Simulation summary

At the RPBE on r2SCAN geometries level, vanadium diffusing by the vacancy mechanism in molybdenum mononitride (MoN) (space group Pnma, #62) (Mo-site substitution plus Mo vacancy, b < c < a cell convention, element-rich limits at the elemental phases or spontaneous vacancy onset, ignoring other compounds) (remark: the same calculation in r2SCAN missed its lab check; the perfect host can distort, which makes this less sure; diffusion in real samples may be far faster) shows a Q with thermal equilibrium vacancies (Mo-rich limit) of 2.81 eV and a Q with thermal equilibrium vacancies (N-rich limit) of 2.37 eV. According to DD-PBE0 on HSE06 geometries, a boron atom occupying a silicon lattice site neighboring a phosphorus atom occupying a silicon lattice site in sinoite (disilicon dinitride oxide) (charge +1, spin 1/2, about C1 symmetry, nucleus: P with 1 O at 1.56 Å and 3 N at 1.63 to 1.66 Å, part of the defect, 4.17 Å from the atom with the most spin) (remark: not fully relaxed; the isotropic part lacks core polarization) has a ³¹P isotropic hyperfine interaction a_iso of 4.75 MHz and a ³¹P dipolar HFC A_dip (A∥ = A_iso + 2A_dip) of 0.84 MHz. At the HSE06 level, a zirconium atom occupying an yttrium lattice site in cubic yttrium oxide (charge 0, spin 1/2, on the Y site with 6 O at a mean 2.28 Å, about C3 symmetry, nucleus: O with 4 Y at 2.24 to 2.31 Å, 4.09 Å from the atom with the most spin, mean of 3 alike) shows an isotropic ¹⁷O hyperfine constant A_iso of -8.05 MHz, a ¹⁷O anisotropic hfi parameter (A∥ − a)/2 of -1.83 MHz, a ¹⁷O quadrupolar coupling constant C_Q of -0.79 MHz, an EFG asymmetry parameter η of 0.44, a Voronoi spin population of the atom of 0.034 electrons and a N_s↑ − N_s↓ in the atom's PAW sphere of 0.001 electrons. At the r2SCAN level, a silicon atom occupying an indium lattice site neighboring an indium monovacancy in CuAu-I ordered In0.5Ga0.5As (In and Ga in alternate (001) planes (the real alloy is mostly random), charge -2, atom: Si with 4 As at 2.39 to 2.43 Å, part of the defect) shows a ground-state q_Bader(Si) of 1.01 e. At the r2SCAN level, one S atom captured by the Si monovacancy in zirconium disilicide (ZrSi2) (space group Cmcm, #63) (energetically most favorable Si site, S adjacent to 8 Si and 4 Zr, including the cost of creating the vacancy, H2S as S source with H2 as by-product, elemental Si reference) (remark: not checked against measurements) shows an energy of solution ΔE_sol (ZPE not included) of 0.56 eV and a ZPE-corrected solution energy of 0.46 eV. At the DD-PBE0 on HSE06 geometries level, a substitutional antimony impurity neighboring a substitutional selenium impurity in silicon (Si) (charge 0, spin 1/2, about C3v symmetry, nucleus: Sb with 3 Si at 2.54 to 2.55 Å, part of the defect, 3.94 Å from the atom with the most spin) (remark: probably depends on the cell's size; rough, as it's sensitive to the k-mesh; the isotropic part lacks core polarization) shows a ¹²¹Sb isotropic hyperfine parameter a of 176 MHz and an anisotropic HFCC A_dip(¹²¹Sb) (with A∥ = A_iso + 2A_dip) of 1.12 MHz. According to HSE06, interstitial O at the interfaces of SiO2 on both polar surfaces of GaN (0.8 Å into the amorphous SiO2 from interface 1, the Ga face, (0001), of GaN against SiO2, bonded to 2 Ga + 1 Si at charge +1, bonded to 1 Ga + 1 Si at charge -2) (remark: one site in one model; the defect moves or rebonds away from this site) has a M_tot (spin) for charge state 0 of 0.00 μB, a minimum bond length at the O atom (O–Si bond), charge state 0 of 1.679 Å and an intrinsic atomic orbital charge, O atom, q = 0 of -0.80 e. At the HSE06 level, an added N atom (bonded to 3 Si at 1.78 to 1.97 Å; 0.3 Å into the amorphous SiO2 from the interface at the Si face (0001) of 4H-SiC) at a C dangling bond (backed by three Si, a C adatom over a second-layer C) with N in place of the C (charge -1; spin moment 1 μB; 0.3 Å into the amorphous SiO2 from the interface at the Si face (0001) of 4H-SiC) in a stack of 4H-SiC/SiO2 heterostructure formed on the polar faces (remark: one small model of the interface; its carriers may lie in a trap of the stack's own; atoms move off their sites) shows a ground-state IAO charge of N of -1.05 e. At the PBEsol ΔSCF on r2SCAN+rVV10 geometries level, a surface Ti atom (bonded to 4 O and 2 F, and to O of the adsorbate; 1.5 Å below the adsorbate-free surface's top heavy atom) beside intact adsorbed MeOH on fluorinated rutile TiO2(110), with 5.2 terminal F and 5.2 bridging F per nm² (coverage 0.87 per nm²) (remark: its lab check passed, but had no case like this; one of several forms of this termination; the surface is metastable, as it has a lower form; less sure, as electrons probably drifted into a level that the hole pulls down; less sure for a transition metal in a compound) shows an E_B(Ti 2p3/2) − E_B(substrate Ti 2p3/2) of 0.72 eV. At the LAK on r2SCAN geometries level, a Ga atom (bonded to 4 O; to 5 O without the defect; 3.89 Å from the defect) at an O vacancy (charge +2; the missing O was bonded to 2 Ga and 1 Zn; nearest metals Ga at 2.1 Å, Ga at 2.5 Å, Zn at 2.6 Å, Ga at 2.9 Å and Ga at 3.3 Å) in amorphous ternary oxide containing gallium and zinc in a mole ratio of 5 to 1 (remark: such values missed their lab check; a learned potential made the glass; includes a lasting rearrangement of the glass) shows a ⁷¹Ga NMR quadrupolar coupling parameter C_Q of -19.6 MHz. According to harmonic transition-state theory on r2SCAN+rVV10//rev-vdW-DF2, the dissociation of HCO* into CH* and O* on the Si-terminated Mo3Si(110) surface precovered with 17.7 Si atoms/nm² (in-plane cell area 1.35 nm²) (remark: the same calculation in rev-vdW-DF2 missed its lab check on clean surfaces' barriers; the surface itself rearranges; an adsorbed state may be short-lived; the search may have missed a lower arrangement of the layer) has a log10(k_rev/s⁻¹) at 300 °C, per site at unit coverages of -9.1. At the optB86b-vdW on r2SCAN geometries level, chromium diffusing by the vacancy mechanism in ditungsten carbide (W2C) (space group P-31m, #162) (replacing tungsten, with a tungsten-site vacancy as its partner) shows a μ(Cr) in the lowest-energy state of 0.57 μB.